Within B3LYP-D4/C-PCM with 12 explicit outer waters, aqueous [CeF(OH)(H2O)6]²⁺ (square antiprismatic, singlet) is found to have a mean distance from cerium to the coordinated fluorine atoms of 2.115 Å, a ⟨r(Ce–O_OH)⟩ of 2.098 Å, a mean Ce–O(water) bond distance of 2.542 Å, a count of donated hydrogen bonds to outer-sphere water of 12 and a number of H-bonds accepted by the solute from the outer waters of 2.